Compound	Symmetry	Theory	Formation energy [eV/atom]
Ba4PdIn3	Pmm2	r²SCAN	-0.53
Sc₂SbO	Pmmn, #59	r²SCAN	-2.17
Mo₂VTi₂	R3̄m, #166	r²SCAN	-0.07
C₁₄H₁₄Br₄O₅	P1̄, #2	r2SCAN+rVV10	-0.30
Mg2PtGa3	P63/mmc	r²SCAN	-0.47
GeSeF	C2/m, #12	r2SCAN+rVV10	-1.18
SrCa2Ag2Ge2	R-3m	r²SCAN	-0.52
Ga₂InY₅	I4/mcm, #140	r²SCAN	-0.61
Cr₂K₃Cl₇	I4/mmm, #139	r2SCAN+U+rVV10	-1.80
Li₂RbTeCl	I4mm, #107	r2SCAN+rVV10	-1.55
GaPd₄Sc₂Ca	R3̄m, #166	r²SCAN	-0.78
RuMnTaGe	F4̄3m, #216	r²SCAN	-0.28